DFT-PBEsol predicts that Ge-site Sb (SbGe) in BaGe₂Mg₂Zn₂ (R3̄m) (1/8 substitution) has a DOS within ~0.4 eV of EF of 0.249 states/eV per atom.
rVV10 gives 1T-vanadium diselenide (P3̄m1) a DOS within ~0.4 eV of EF of 0.713 states/eV per atom, a spin polarisation in the vicinity of the Fermi level of 27.55 % and a maximum local spin moment of 0.836 μ_B.
HSE03 predicts that Ag substituting for Pt (site 1 of 2) in YRh2Pt (C2/m) (1 in 9) has a DOS within ~0.4 eV of EF of 0.513 states/eV per atom.
DFT-PBEsol predicts that Au₄InSc₅ (P4/mmm) has a DOS within ~0.4 eV of EF of 0.843 states/eV per atom.
DFT (LDA) gives Al₂CNNb₄ (P3̄m1) a DOS within ~0.4 eV of EF of 0.365 states/eV per atom.
optPBE-vdW predicts that Ge-site Al (AlGe) (site 2 of 6) in Ge₆SiSn₃ (Cm) (1/18 substitution) has a DOS within ~0.4 eV of EF of 0.167 states/eV per atom.
r2SCAN+SOC predicts that NSnZr₃ (Cmcm) has a DOS within ~0.4 eV of EF of 0.467 states/eV per atom.
DFT-r2SCAN predicts that a neutral Ge vacancy defect (VGe) in Au₄GeZn (Fddd) (36 atoms per supercell) has a DOS within ~0.4 eV of EF of 0.342 states/eV per atom.
HSE03 gives As₂BaCuLi (P4/nmm) a DOS within ~0.4 eV of EF of 0.326 states/eV per atom.
DFT-PBEsol predicts that As₂Pd₇Te₂Zn (I4/mmm) has a DOS within ~0.4 eV of EF of 0.410 states/eV per atom.
vdW-DF3-opt2 predicts that AgAlSc₄Zn₂ (R3̄m) has a DOS within ~0.4 eV of EF of 0.837 states/eV per atom.
DFT-PBEsol predicts that Al₂B₂Fe (P4/mbm) has a DOS within ~0.4 eV of EF of 0.382 states/eV per atom, a maximum local spin moment of 0.000 μ_B and a spin polarisation in the vicinity of the Fermi level of 0.25 %.
DFT-PBEsol gives Al-site Mn (MnAl) in L12 trinickel aluminide (1/8 substitution) a DOS within ~0.4 eV of EF of 1.000 states/eV per atom, a spin polarisation in the vicinity of the Fermi level of -9.95 %, a net spin magnetic moment per cell of 7.845 μ_B and a maximum local spin moment of 2.640 μ_B.
DFT-HSE06 predicts that Hf-site Ti (TiHf) (site 2 of 2) in C₆Hf₃NbTa₂ (P3̄m1) (1/9 substitution) has a DOS within ~0.4 eV of EF of 0.228 states/eV per atom.
DFT-r2SCAN gives Ag₃Al (C2/c) a DOS within ~0.4 eV of EF of 0.276 states/eV per atom.
r2SCAN+SOC gives Hf₂NbS₈Sn (P2/m) a DOS within ~0.4 eV of EF of 0.269 states/eV per atom.
optB88-vdW gives Zn-site Cd (CdZn) in NiPd₂Sc₄Zn (R3̄m) (1/4 substitution) a DOS within ~0.4 eV of EF of 0.774 states/eV per atom.
WC predicts that Nb₃Si₂ (P4/mbm) has a DOS within ~0.4 eV of EF of 0.602 states/eV per atom.
DFT-r2SCAN predicts that BiPd₉Sn₂ (P4/mmm) has a DOS within ~0.4 eV of EF of 0.341 states/eV per atom.
MS-B86bl predicts that a neutral Pt-on-Si antisite defect (PtSi) (site 1 of 3) in CrPt₃Si₄Y₂ (P4̄m2) (30 atoms per supercell) has a DOS within ~0.4 eV of EF of 0.414 states/eV per atom, a spin polarisation in the vicinity of the Fermi level of -3.01 %, a net spin magnetic moment per cell of 8.292 μ_B and a maximum local spin moment of 2.788 μ_B.
optB86b-vdW predicts that Pd₃Se₂ (Cmcm) has a DOS within ~0.4 eV of EF of 0.625 states/eV per atom.
HSE12s gives AlInZnZr (Pmmm) a DOS within ~0.4 eV of EF of 0.237 states/eV per atom.
MS1 gives N₄NbTa₂V (Pmm2) a DOS within ~0.4 eV of EF of 0.111 states/eV per atom.
DFT-HSE06 predicts that Pt-site Mn (MnPt) (site 3 of 4) in NbPt₃ (P2₁/m) (1/24 substitution) has a DOS within ~0.4 eV of EF of 0.357 states/eV per atom, a spin polarisation in the vicinity of the Fermi level of -9.21 %, a net spin magnetic moment per cell of 4.129 μ_B and a maximum local spin moment of 4.245 μ_B.